Al₂GaAs₃ in Cc
functional: r2SCAN with spin–orbit coupling
S (undoped, τ ∝ 1/DOS, 900 K): -241 uV/K

Ca₂GeSiN₄ in I4̄
functional: DFT-r2SCAN
remark: has imaginary modes
most negative phonon frequency: -41 cm-1
maximum phonon frequency: 936 cm-1
highest zone-center longitudinal optical phonon frequency: 936 cm-1